Calculated properties

HSE06-D3//r2SCAN+rVV10 gives P(OMe)3 adsorbed on α-cristobalite SiO2(101) with 4.9 single silanols per nm² (coverage 0.61 per nm², intact) (remark: the same calculation in r2SCAN+rVV10 missed its lab check) an adsorbate binding energy E$_{b}$ (more negative = stronger binding) of -0.87 eV.